triclinic Pu2Li6O7 (space group P-1) was studied in r2SCAN+U, where its mean Bader effective charge QB of Li equals 0.89 e, its mean Bader effective charge QB of Pu equals 2.36 e and its mean Bader effective charge QB of O equals -1.44 e.